Ni-Ag-Sn compound Ni$_2$AgSn in P6$_3$/mmc | PBEsol | lowest zone-centre optic mode frequency (negative when imaginary) 74.54 cm-1 | ρ$_{ab}$ (phonon-limited, 300 K) 7.864 μΩ cm | phonon contribution to the c-axis resistivity at 300 K 12.96 μΩ cm | dimensionless electron–phonon coupling λ$_{el}$-ph 0.283 | mean free path l$_e$ of conduction electrons at 300 K 9.572 nm
SrO4Br2 in Ccce | MACE-MPA-0+D3(BJ) (machine-learned potential) | lowest zone-centre optic mode frequency (negative when imaginary) 69.92 cm-1
SiP in P-3m1, -1% biaxial strain in the (0001) plane | r²SCAN+D3(BJ) | lowest zone-centre optic mode frequency (negative when imaginary) 115.3 cm-1 | directionally averaged lattice thermal conductivity κ$_L$ at 300 K 83.04 W/mK | κ$_{ph}$(300 K) perpendicular to the c axis 122.0 W/mK | c-axis lattice thermal conductivity at 300 K 5.210 W/mK | mean κ$_{lat}$ of the monoisotopic crystal at T = 300 K 85.39 W/mK
Mg5GaSn in P4/mmm | PET-OMAD-S (machine-learned potential) | lowest zone-centre optic mode frequency (negative when imaginary) 77.78 cm-1
Ba-Hg-Sn compound BaHgSn in P$\bar{6}$m2 | r2SCAN | lowest zone-centre optic mode frequency (negative when imaginary) 20.55 cm-1
magnesium cadmium selenide MgCd$_2$Se$_3$ in Cc | PBEsol | lowest zone-centre optic mode frequency (negative when imaginary) 35.40 cm-1
Al-W-Mo compound AlW$_2$Mo$_5$ in I4/mmm | HSE06 | lowest zone-centre optic mode frequency (negative when imaginary) 143.5 cm-1
BaCuSbSe$_3$ in P2$_1$/m | PET-MAD-S 1.6 (machine-learned potential) | lowest zone-centre optic mode frequency (negative when imaginary) 30.72 cm-1
Ti-Nb-Ni-Zn compound TiNbNi$_2$Zn$_2$ in P$\bar{3}$m1, at 5 GPa | PBEsol | lowest zone-centre optic mode frequency (negative when imaginary) 106.2 cm-1
double perovskite strontium aluminum tantalate, +1.2% uniaxial strain along [001] | LDA | lowest zone-centre optic mode frequency (negative when imaginary) -78.10 cm-1
Hf-Fe-Au compound HfFe$_4$Au in F$\bar{4}$3m | HSE06 | lowest zone-centre optic mode frequency (negative when imaginary) 97.97 cm-1
Rb$_2$HOBr in P2$_1$/m, +1% uniaxial strain along [001], other dimensions held | r2SCAN | lowest zone-centre optic mode frequency (negative when imaginary) 36.53 cm-1 | average electronic part of the relative permittivity 2.402 | directionally averaged long-wavelength refractive index 1.550
Li3TaSe2Te2 in Cmm2 | r²SCAN+D3(BJ) | lowest zone-centre optic mode frequency (negative when imaginary) 39.20 cm-1 | average electronic part of the relative permittivity 3.857 | directionally averaged long-wavelength refractive index 1.964
Al$_2$PSb in Pmn2$_1$ | PBEsol | lowest zone-centre optic mode frequency (negative when imaginary) 36.13 cm-1 | directionally averaged lattice thermal conductivity κ$_L$ at 300 K 24.28 W/mK | mean κ$_{lat}$ of the monoisotopic crystal at T = 300 K 24.62 W/mK
zinc silicon nitride (ZnSiN$_2$) in I$\bar{4}$2d | PET-MAD-S 1.6 (machine-learned potential) | lowest zone-centre optic mode frequency (negative when imaginary) 186.7 cm-1
TiNi4Pt in F-43m | SevenNet-l3i5 (machine-learned potential) | lowest zone-centre optic mode frequency (negative when imaginary) 84.14 cm-1
Zn$_2$Cd$_4$SeTe$_5$ in P3m1, +1.5% biaxial strain in the (0001) plane | HSE06 | lowest zone-centre optic mode frequency (negative when imaginary) 21.78 cm-1
CuAg$_2$C$_3$N$_3$S$_3$ in Cm, +3.6% biaxial strain in the (001) plane | r2SCAN | lowest zone-centre optic mode frequency (negative when imaginary) 30.25 cm-1 | average electronic part of the relative permittivity 3.585 | directionally averaged long-wavelength refractive index 1.893
CuAuSn in I4/mmm | r2SCAN | lowest zone-centre optic mode frequency (negative when imaginary) 33.40 cm-1
W-Pt-Rh compound WPtRh in P4/nmm, on the lattice of WPtCu | HSE06 | lowest zone-centre optic mode frequency (negative when imaginary) 45.38 cm-1
Al-Rh-Ga compound Al$_3$RhGa$_2$ in Immm | MACE-MPA-0 (machine-learned potential) | lowest zone-centre optic mode frequency (negative when imaginary) 52.58 cm-1
LaAl2Sb in P4/mmm | HSE12s | lowest zone-centre optic mode frequency (negative when imaginary) -34.02 cm-1
HfNbTi2N2 in Pm | PET-MAD-S 1.6 (machine-learned potential) | lowest zone-centre optic mode frequency (negative when imaginary) 115.9 cm-1
titanium germanide Ti$_2$Ge in I4/mcm | PET-MAD-S 1.6 (machine-learned potential) | lowest zone-centre optic mode frequency (negative when imaginary) 91.41 cm-1